{"compound": "dissociation of adsorbed RuCl4 into adsorbed RuCl3 and Cl on H-precovered Ru(0001) (11.8 H atoms per nm²)", "system": "1.02 nm² cell", "method": "harmonic transition-state theory on rev-vdW-DF2", "remark": "this method missed its lab check on clean surfaces' barriers; may be too fast, as any rise to the separated fragments isn't counted", "log₁₀ of the forward rate constant kf (s⁻¹) at 200 °C": 10.0, "log₁₀ of the forward rate constant kf (s⁻¹) at 300 °C": 10.5, "log₁₀ of the forward rate constant kf (s⁻¹) at 400 °C": 10.9, "base-10 logarithm of the reaction probability per incident gas molecule at 300 °C, if not blocked by the layer": 0.0}
{"compound": "CCCHO(ads) → HCO(ads) + C2(ads) on Ir(100)", "method": "harmonic transition-state theory on optB88-vdW//rev-vdW-DF2", "remark": "the same calculation in rev-vdW-DF2 missed its lab check on barriers", "log₁₀ of the forward rate constant kf (s⁻¹) at 200 °C": 5.1, "log₁₀ of the forward rate constant kf (s⁻¹) at 300 °C": 6.5, "log₁₀ of the forward rate constant kf (s⁻¹) at 400 °C": 7.5, "log10 of the reverse rate constant in s⁻¹ at 300 °C, per site at unit coverages": 6.6}
{"compound": "SiF* + * → F* + Si* on Pt(111), with * a surface site", "method": "harmonic transition-state theory on r2SCAN+rVV10//rev-vdW-DF2", "remark": "the same calculation in rev-vdW-DF2 missed its lab check on barriers; the saddle has no imaginary mode on a rigid slab", "log₁₀ of the forward rate constant kf (s⁻¹) at 200 °C": -14.3, "log₁₀ of the forward rate constant kf (s⁻¹) at 300 °C": -9.5, "log₁₀ of the forward rate constant kf (s⁻¹) at 400 °C": -6.2, "log10 of the reverse rate constant in s⁻¹ at 300 °C, per site at unit coverages": 12.6}
{"compound": "reaction Sc(CH3NC(CH3)NCH2)Cp2* → ScCp2* + CH3NC(CH3)NCH2* on Sc/Si-terminated ScSi(010) (axes c < a < b)", "method": "harmonic transition-state theory on optB88-vdW//rev-vdW-DF2", "remark": "the same calculation in rev-vdW-DF2 missed its lab check on barriers; an adsorbate's ring lies on the surface, and has nearly left its metal; only an estimate, as no saddle converged", "log₁₀ of the forward rate constant kf (s⁻¹) at 200 °C": 1.8, "log₁₀ of the forward rate constant kf (s⁻¹) at 300 °C": 3.7, "log₁₀ of the forward rate constant kf (s⁻¹) at 400 °C": 5.1}
{"compound": "bond-breaking step AlH(CH3)2I* → AlH(CH3)I* + CH3* on η2-CuAl(001) (b < c < a) terminated in Al/Cu", "method": "harmonic transition-state theory on r2SCAN+rVV10//rev-vdW-DF2", "remark": "the same calculation in rev-vdW-DF2 missed its lab check on barriers; the saddle is mainly another motion than the bond's breaking", "log₁₀ of the forward rate constant kf (s⁻¹) at 200 °C": 3.6, "log₁₀ of the forward rate constant kf (s⁻¹) at 300 °C": 5.0, "log₁₀ of the forward rate constant kf (s⁻¹) at 400 °C": 6.0, "log10 of the reverse rate constant in s⁻¹ at 300 °C, per site at unit coverages": 1.4}
{"compound": "Al(CH3)3Cl_ads + Rh(CO)2_ads → Al(CH3)2Cl_ads + Rh(CH3)(CO)2_ads over Rh(100)", "method": "harmonic transition-state theory on RPBE//rev-vdW-DF2", "remark": "the path may rise further; a lower minimum lies just before the saddle; only an estimate, as no saddle converged; further bonds break past the saddle", "200 °C forward rate constant per site at unit coverages, log10(k/s⁻¹)": 4.1, "300 °C forward rate constant per site at unit coverages, log10(k/s⁻¹)": 5.5, "400 °C forward rate constant per site at unit coverages, log10(k/s⁻¹)": 6.4}
{"compound": "dissociation of adsorbed Mo(CH2CHCHCH2)3 into adsorbed Mo(CH2CHCHCH2)2(CH2CHCCH2) and H on O-precovered Mo(110) (11.4 O atoms per nm²)", "system": "1.75 nm² cell", "method": "harmonic transition-state theory on optB88-vdW//rev-vdW-DF2", "remark": "the same calculation in rev-vdW-DF2 missed its lab check on clean surfaces' barriers; the layer has a lower arrangement that the search missed; the barrier may be far too high, as the path may not begin at the reactant's lowest pose; the layer rearranges into a higher form than its reference, and a lower one may exist; may be too fast, as any rise to the separated fragments isn't counted", "log₁₀ of the forward rate constant kf (s⁻¹) at 200 °C": 0.1, "log₁₀ of the forward rate constant kf (s⁻¹) at 300 °C": 2.4, "log₁₀ of the forward rate constant kf (s⁻¹) at 400 °C": 4.1}
{"compound": "Al(CH3)3I* → Al(CH3)3* + I* on Al/Cu-terminated θ-CuAl2(101)", "method": "harmonic transition-state theory on rev-vdW-DF2", "remark": "this method missed its lab check on barriers; only an estimate, as no saddle converged", "log₁₀ of the forward rate constant kf (s⁻¹) at 200 °C": 11.8, "log₁₀ of the forward rate constant kf (s⁻¹) at 300 °C": 12.0, "log₁₀ of the forward rate constant kf (s⁻¹) at 400 °C": 12.1, "log10 of the reverse rate constant in s⁻¹ at 300 °C, per site at unit coverages": 9.1}
{"compound": "SiCl4* dissociation to SiCl3* + Cl* on the (111) face of Si-terminated CoSi2 carrying 1.8 PF3 per nm²", "system": "1.12 nm² cell", "method": "harmonic transition-state theory on rev-vdW-DF2", "remark": "this method missed its lab check on clean surfaces' barriers; may be too fast, as any rise to the separated fragments isn't counted", "log₁₀ of the forward rate constant kf (s⁻¹) at 200 °C": -0.9, "log₁₀ of the forward rate constant kf (s⁻¹) at 300 °C": 1.5, "log₁₀ of the forward rate constant kf (s⁻¹) at 400 °C": 3.1, "base-10 logarithm of the reaction probability per incident gas molecule at 300 °C, if not blocked by the layer": -10.3}
{"compound": "the reaction CH3C(CH2)CH3* → CH3C(CH)CH3* + H* on Al-terminated D023-ZrAl3(110)", "method": "harmonic transition-state theory on rev-vdW-DF2", "remark": "this method missed its lab check on barriers", "log₁₀ of the forward rate constant kf (s⁻¹) at 200 °C": 0.6, "log₁₀ of the forward rate constant kf (s⁻¹) at 300 °C": 2.8, "log₁₀ of the forward rate constant kf (s⁻¹) at 400 °C": 4.4, "log10 of the reverse rate constant in s⁻¹ at 300 °C, per site at unit coverages": 1.4, "reactive sticking coefficient at 300 °C (log10)": -7.2}
{"compound": "reaction Al(N(CH3)2)(dmap)* → Al(N(CH3)2)* + dmap* on Al-terminated Ni2Al3(10-11)", "system": "dmap: 1-dimethylamino-2-propoxide", "method": "harmonic transition-state theory on r2SCAN+rVV10//rev-vdW-DF2", "remark": "the same calculation in rev-vdW-DF2 missed its lab check on barriers", "log₁₀ of the forward rate constant kf (s⁻¹) at 200 °C": -8.3, "log₁₀ of the forward rate constant kf (s⁻¹) at 300 °C": -4.7, "log₁₀ of the forward rate constant kf (s⁻¹) at 400 °C": -2.1, "log10 of the reverse rate constant in s⁻¹ at 300 °C, per site at unit coverages": -3.3}
{"compound": "decomposition of Mo(N(CH3)2)3* to Mo(N(CH3)2)2* and N(CH3)2* on the silicon-terminated (110) surface of Mo5Si3", "method": "harmonic transition-state theory on optB88-vdW//rev-vdW-DF2", "remark": "the same calculation in rev-vdW-DF2 missed its lab check on barriers", "log₁₀ of the forward rate constant kf (s⁻¹) at 200 °C": 12.0, "log₁₀ of the forward rate constant kf (s⁻¹) at 300 °C": 12.1, "log₁₀ of the forward rate constant kf (s⁻¹) at 400 °C": 12.1, "log10 of the reverse rate constant in s⁻¹ at 300 °C, per site at unit coverages": 0.8}